| Formula | Space group | Case | Method | Result | expt. |
|---|---|---|---|---|---|
| alpha-Al₂O₃ | R3̄c, No. 167 | (101̄1)-oriented surface, 9.9 Å slab | DFT-PBEsol | electron affinity (EA) 3.6 eV | Al2O3 (amorphous): electron affinity 3 eV |
| GeSiS2Se2 | P1 | Br substituting for Se, 1 in 12 | revPBE+D3(BJ) | net magnetic moment of the simulation cell (spin only) 1 μB; highest spin moment of any atom 0.303 μB | - |